DFT results

OH-terminated α-cristobalite SiO₂(101) (4.9 single silanols/nm²), etch step (*O)3Si(OH) + HCl(g) + H2O(g) → (*O)3SiCl + H2O(g) + H2O(g) (HCl replacing OH, with H2O as the proton's relay), 1.63 nm² supercell
functional: RPBE//r2SCAN+rVV10
remark: not checked against measurements
total co-adsorption energy of the two molecules in the initial state, negative for binding: -0.45 eV
ΔEr from isolated reactants to desorbed products: 0.13 eV
reaction energy to the adsorbed products, referenced to the separated reactants, excluding desorption: 0.22 eV
co-desorption energy of the two gaseous products: -0.09 eV